Computed values

At the r²SCAN level, the (101) surface of BiPO4 in P21/m (ending in O over O and BiP, from the bulk band edges) shows an electron affinity χ of 3.15 eV.